DFT results

## Cd2 Hg1 La4 Si4 Zn1 (space group C2)
r2SCAN meta-GGA results
shortest Si nearest-neighbour distance: 2.403 Å
maximum first-shell Si–neighbour separation r_max: 2.588 Å

## Mn2 Pb1 (space group P-62m)
DFT (PBEsol) results
theoretical density: 10.24 g/cm^3
mean nearest-neighbour distance: 2.707 Å
lattice constant a: 7.455 Å
c-axis lattice parameter: 3.203 Å
mean distance between the lead site and the 9 closest atoms: 2.763 Å